With DFT-PBE, we obtain for NaAgAuAs in No. 12 (2:2 superlattice) an atomic volume of 21.0 A^3/atom. Calculations on Y2Au2SnGe in No. 156 (1:1 superlattice) with DFT (r2SCAN) yield an atomic volume of 22.2 A^3/atom. With PET-OMAD-S (machine-learned potential), we obtain for TaAsP in No. 10 (1:1 superlattice) an atomic volume of 16.6 A^3/atom. Calculations on Ga2Al2Se3S3 in No. 1 (2:2 superlattice) with DFT-PBE yield an atomic volume of 24.5 A^3/atom.